{"compound": "Fe2Ni9Ti", "space_group": "No. 123", "method": "DFT (r2SCAN)", "Ti 3d electron count per atom (filled states)": 3.0, "occupied Ti 3d band center relative to the Fermi level [eV]": -2.91, "Fe 3d electron count per atom (filled states)": 6.5, "occupied Fe 3d band center relative to the Fermi level [eV]": -3.88, "Ni 3d electron count per atom (filled states)": 8.8, "occupied Ni 3d band center relative to the Fermi level [eV]": -2.39}
{"compound": "Mg7In2Al2", "space_group": "C2/m", "method": "DFT (r2SCAN)", "In 5s electron count per atom (filled states)": 1.5, "occupied In 5s band center relative to the Fermi level [eV]": -5.68, "In 5p electron count per atom (filled states)": 3.1, "occupied In 5p band center relative to the Fermi level [eV]": -3.17, "Al 3p electron count per atom (filled states)": 2.9, "occupied Al 3p band center relative to the Fermi level [eV]": -3.04}
{"compound": "C13H9N3O5", "space_group": "P21", "method": "r²SCAN+rVV10", "C 2p electron count per atom (filled states)": 2.7, "C 2p-band center vs. VBM (occupied states) [eV]": -4.72, "H 1s electron count per atom (filled states)": 0.7, "H 1s-band center vs. VBM (occupied states) [eV]": -5.87, "O 2p electron count per atom (filled states)": 4.4, "O 2p-band center vs. VBM (occupied states) [eV]": -3.45}
{"compound": "AuHfPdZr", "space_group": "No. 99", "method": "DFT (r2SCAN)", "Hf 5d electron count per atom (filled states)": 2.9, "occupied Hf 5d band center relative to the Fermi level [eV]": -1.84, "Zr 4d electron count per atom (filled states)": 3.1, "occupied Zr 4d band center relative to the Fermi level [eV]": -1.81, "Pd 4d electron count per atom (filled states)": 9.3, "occupied Pd 4d band center relative to the Fermi level [eV]": -3.26}
{"compound": "InSn2", "space_group": "C2/m", "method": "DFT (r2SCAN)", "Sn 5p electron count per atom (filled states)": 2.3, "occupied Sn 5p band center relative to the Fermi level [eV]": -3.28}
{"compound": "Ca2GeRh2", "space_group": "No. 43", "method": "DFT (r2SCAN)", "Rh 4d electron count per atom (filled states)": 8.7, "occupied Rh 4d band center relative to the Fermi level [eV]": -2.07, "Ge 4s electron count per atom (filled states)": 1.5, "occupied Ge 4s band center relative to the Fermi level [eV]": -9.08, "Ge 4p electron count per atom (filled states)": 3.1, "occupied Ge 4p band center relative to the Fermi level [eV]": -3.18}
{"compound": "CoCs2Pd2Se4", "space_group": "No. 69", "method": "r²SCAN+rVV10", "Cs 5p electron count per atom (filled states)": 6.0, "Cs 5p-band center vs. VBM (occupied states) [eV]": -9.03, "Co 3d electron count per atom (filled states)": 7.7, "Co 3d-band center vs. VBM (occupied states) [eV]": -1.65, "Pd 4d electron count per atom (filled states)": 9.0, "Pd 4d-band center vs. VBM (occupied states) [eV]": -2.89}
{"compound": "Cr3Ni12V", "space_group": "No. 123", "method": "DFT (r2SCAN)", "V 3d electron count per atom (filled states)": 3.9, "occupied V 3d band center relative to the Fermi level [eV]": -2.90, "Cr 3d electron count per atom (filled states)": 5.1, "occupied Cr 3d band center relative to the Fermi level [eV]": -2.37, "Ni 3d electron count per atom (filled states)": 8.8, "occupied Ni 3d band center relative to the Fermi level [eV]": -2.20}
{"compound": "AuPtSn2Sr", "space_group": "No. 129", "method": "DFT (r2SCAN)", "Sn 5p electron count per atom (filled states)": 3.0, "occupied Sn 5p band center relative to the Fermi level [eV]": -3.11}
{"compound": "Ag2F6KY", "space_group": "No. 146", "method": "DFT (r2SCAN)", "K 3p electron count per atom (filled states)": 6.0, "K 3p-band center vs. VBM (occupied states) [eV]": -11.19, "Ag 4d electron count per atom (filled states)": 10, "Ag 4d-band center vs. VBM (occupied states) [eV]": -0.71, "Y 4d electron count per atom (filled states)": 1.0, "Y 4d-band center vs. VBM (occupied states) [eV]": -4.07}
{"compound": "Y4Ta2Al3C3", "space_group": "C2/c", "method": "DFT (r2SCAN)", "Y 4d electron count per atom (filled states)": 2.0, "occupied Y 4d band center relative to the Fermi level [eV]": -2.31, "Ta 5d electron count per atom (filled states)": 3.7, "occupied Ta 5d band center relative to the Fermi level [eV]": -2.77, "Al 3p electron count per atom (filled states)": 2.3, "occupied Al 3p band center relative to the Fermi level [eV]": -2.23}
{"compound": "BiCePd6", "space_group": "No. 123", "method": "DFT (r2SCAN)", "Bi 6s electron count per atom (filled states)": 1.7, "occupied Bi 6s band center relative to the Fermi level [eV]": -11.42, "Bi 6p electron count per atom (filled states)": 3.1, "occupied Bi 6p band center relative to the Fermi level [eV]": -4.36}
{"compound": "AgAl3Ca4", "space_group": "No. 25", "method": "DFT (r2SCAN)", "Ag 4d electron count per atom (filled states)": 9.8, "occupied Ag 4d band center relative to the Fermi level [eV]": -5.19, "Al 3p electron count per atom (filled states)": 3.0, "occupied Al 3p band center relative to the Fermi level [eV]": -1.62}
{"compound": "half-Heusler CoSnTa", "method": "DFT (r2SCAN)", "Ta 5d electron count per atom (filled states)": 4.0, "Ta 5d-band center vs. VBM (occupied states) [eV]": -1.87, "Co 3d electron count per atom (filled states)": 8.0, "Co 3d-band center vs. VBM (occupied states) [eV]": -1.45, "Sn 5s electron count per atom (filled states)": 1.3, "Sn 5s-band center vs. VBM (occupied states) [eV]": -7.77}
{"compound": "La2TiVN5", "space_group": "Cmc21", "method": "DFT (r2SCAN)", "V 3d electron count per atom (filled states)": 3.2, "V 3d-band center vs. VBM (occupied states) [eV]": -3.14, "N 2p electron count per atom (filled states)": 4.0, "N 2p-band center vs. VBM (occupied states) [eV]": -2.22}
{"compound": "Hf4ScZr4", "space_group": "No. 139", "method": "DFT (r2SCAN)", "Sc 3d electron count per atom (filled states)": 1.7, "occupied Sc 3d band center relative to the Fermi level [eV]": -1.19, "Hf 5d electron count per atom (filled states)": 3.0, "occupied Hf 5d band center relative to the Fermi level [eV]": -1.51, "Zr 4d electron count per atom (filled states)": 3.2, "occupied Zr 4d band center relative to the Fermi level [eV]": -1.34}
{"compound": "La4MgSn12", "space_group": "No. 229", "method": "DFT (r2SCAN)", "Sn 5p electron count per atom (filled states)": 2.5, "occupied Sn 5p band center relative to the Fermi level [eV]": -2.90}
{"compound": "Ir2RuSn7", "space_group": "No. 42", "method": "DFT (r2SCAN)", "Sn 5p electron count per atom (filled states)": 2.5, "occupied Sn 5p band center relative to the Fermi level [eV]": -3.90}
{"compound": "TiC2N6H12F6", "space_group": "No. 12", "method": "r²SCAN+rVV10", "H 1s electron count per atom (filled states)": 0.5, "H 1s-band center vs. VBM (occupied states) [eV]": -7.36, "F 2p electron count per atom (filled states)": 5.6, "F 2p-band center vs. VBM (occupied states) [eV]": -3.59}
{"compound": "AgBi2S5Sc", "space_group": "No. 36", "method": "DFT (r2SCAN)", "Ag 4d electron count per atom (filled states)": 9.8, "Ag 4d-band center vs. VBM (occupied states) [eV]": -3.32, "Bi 6s electron count per atom (filled states)": 1.9, "Bi 6s-band center vs. VBM (occupied states) [eV]": -10.56, "Bi 6p electron count per atom (filled states)": 2.2, "Sc 3d electron count per atom (filled states)": 1.6}
{"compound": "BaAu9Bi2", "space_group": "R-3m", "method": "DFT (r2SCAN)", "Bi 6p electron count per atom (filled states)": 3.3, "occupied Bi 6p band center relative to the Fermi level [eV]": -3.04}
{"compound": "Cr2RhRu", "space_group": "No. 59", "method": "DFT (r2SCAN)", "Cr 3d electron count per atom (filled states)": 4.9, "occupied Cr 3d band center relative to the Fermi level [eV]": -2.10, "Ru 4d electron count per atom (filled states)": 7.4, "occupied Ru 4d band center relative to the Fermi level [eV]": -2.63, "Rh 4d electron count per atom (filled states)": 8.3, "occupied Rh 4d band center relative to the Fermi level [eV]": -3.02}
{"compound": "ClI3Ru", "space_group": "No. 63", "method": "r²SCAN+rVV10", "Ru 4d electron count per atom (filled states)": 6.8, "Ru 4d-band center vs. VBM (occupied states) [eV]": -2.69, "I 5p electron count per atom (filled states)": 5.0, "I 5p-band center vs. VBM (occupied states) [eV]": -2.36, "Cl 3p electron count per atom (filled states)": 5.4, "Cl 3p-band center vs. VBM (occupied states) [eV]": -2.48}
{"compound": "C6H7N3O", "space_group": "No. 15", "method": "r²SCAN+rVV10", "N 2p electron count per atom (filled states)": 3.7, "N 2p-band center vs. VBM (occupied states) [eV]": -4.63}
{"compound": "InIr3La6", "space_group": "No. 11", "method": "DFT (r2SCAN)", "In 5s electron count per atom (filled states)": 1.3, "occupied In 5s band center relative to the Fermi level [eV]": -5.20, "In 5p electron count per atom (filled states)": 2.2, "occupied In 5p band center relative to the Fermi level [eV]": -1.00}
{"compound": "CuMg3PtRhY3", "space_group": "No. 174", "method": "DFT (r2SCAN)", "Cu 3d electron count per atom (filled states)": 9.8, "occupied Cu 3d band center relative to the Fermi level [eV]": -3.28}
{"compound": "BaMg2O3", "space_group": "Immm", "method": "DFT (r2SCAN)", "Ba 5p electron count per atom (filled states)": 5.9, "Ba 5p-band center vs. VBM (occupied states) [eV]": -10.97, "O 2p electron count per atom (filled states)": 5.5, "O 2p-band center vs. VBM (occupied states) [eV]": -1.61}
{"compound": "Hf3K10Mo12O48Pb", "space_group": "No. 148", "method": "DFT (r2SCAN)", "K 3p electron count per atom (filled states)": 6.0, "K 3p-band center vs. VBM (occupied states) [eV]": -11.80, "Pb 6s electron count per atom (filled states)": 1.9, "Pb 6s-band center vs. VBM (occupied states) [eV]": -4.79, "Pb 6p electron count per atom (filled states)": 0.8, "Pb 6p-band center vs. VBM (occupied states) [eV]": -3.50}
{"compound": "CsNaTiS3", "space_group": "C2/c", "method": "r²SCAN+rVV10", "Cs 5p electron count per atom (filled states)": 6.0, "Cs 5p-band center vs. VBM (occupied states) [eV]": -7.46, "Ti 3d electron count per atom (filled states)": 2.6, "S 3p electron count per atom (filled states)": 4.9, "S 3p-band center vs. VBM (occupied states) [eV]": -1.72}
{"compound": "ClEuO4S", "space_group": "No. 14", "method": "DFT (r2SCAN)", "Eu 5d electron count per atom (filled states)": 1.1, "occupied Eu 5d band center relative to the Fermi level [eV]": -3.88, "Eu 4f electron count per atom (filled states)": 6.3, "occupied Eu 4f band center relative to the Fermi level [eV]": -1.23, "S 3p electron count per atom (filled states)": 1.2, "occupied S 3p band center relative to the Fermi level [eV]": -6.78}
{"compound": "Mo3NbV4", "space_group": "No. 47", "method": "DFT (r2SCAN)", "Nb 4d electron count per atom (filled states)": 4.4, "occupied Nb 4d band center relative to the Fermi level [eV]": -1.88, "V 3d electron count per atom (filled states)": 3.9, "occupied V 3d band center relative to the Fermi level [eV]": -1.49, "Mo 4d electron count per atom (filled states)": 5.4, "occupied Mo 4d band center relative to the Fermi level [eV]": -2.10}
{"compound": "Zr3Mn3Ge2Si", "space_group": "P-62m", "method": "DFT (r2SCAN)", "Zr 4d electron count per atom (filled states)": 3.2, "occupied Zr 4d band center relative to the Fermi level [eV]": -2.06, "Mn 3d electron count per atom (filled states)": 5.7, "occupied Mn 3d band center relative to the Fermi level [eV]": -2.48, "Ge 4s electron count per atom (filled states)": 1.3, "occupied Ge 4s band center relative to the Fermi level [eV]": -9.12}